Simulation summary

Formula  Space group  Method  Nearest neighbours (Se–O) [Å]  Nearest neighbours (Na–O) [Å]  Nearest neighbours (K–O) [Å]
glaserite-type K3Na(SeO4)2  P-3m1  r2SCAN  1.63  2.35  2.56